Mo2FeB2 in Immm
functional: r2SCAN
real permittivity ε′ at 633 nm: -0.78
absorptive part ε2 of the complex permittivity for 633 nm light: 27

YSi in Cmcm
functional: r2SCAN
real permittivity ε′ at 633 nm: 5.6
absorptive part ε2 of the complex permittivity for 633 nm light: 13

YMgRh2 in Fm-3m
functional: r2SCAN
real permittivity ε′ at 633 nm: -5.0
absorptive part ε2 of the complex permittivity for 633 nm light: 17

Ti3Nb2Ir in Cmmm
functional: r2SCAN
real permittivity ε′ at 633 nm: 1.5
absorptive part ε2 of the complex permittivity for 633 nm light: 28

CaYCuZn in P4mm
functional: r2SCAN
real permittivity ε′ at 633 nm: -4.0
absorptive part ε2 of the complex permittivity for 633 nm light: 6.5

Ti2VZnN in P4/mmm
functional: r2SCAN
real permittivity ε′ at 633 nm: 4.8
absorptive part ε2 of the complex permittivity for 633 nm light: 23

Cs3MnH6 in Fm-3m
functional: r2SCAN
real permittivity ε′ at 633 nm: 2.7
absorptive part ε2 of the complex permittivity for 633 nm light: 0.37

CoPdPt2 in R-3m
functional: r2SCAN
real permittivity ε′ at 633 nm: -16
absorptive part ε2 of the complex permittivity for 633 nm light: 20

Ti3MnRh2Al3 in P-62m
functional: r2SCAN
real permittivity ε′ at 633 nm: 17
absorptive part ε2 of the complex permittivity for 633 nm light: 31

Pd7GeSb2 in I4/mmm
functional: r2SCAN
real permittivity ε′ at 633 nm: -6.8
absorptive part ε2 of the complex permittivity for 633 nm light: 20

LaAgSn in P-6m2
functional: r2SCAN
real permittivity ε′ at 633 nm: 2.6
absorptive part ε2 of the complex permittivity for 633 nm light: 16

PtAgSb in F-43m
functional: r2SCAN
real permittivity ε′ at 633 nm: -6.9
absorptive part ε2 of the complex permittivity for 633 nm light: 3.8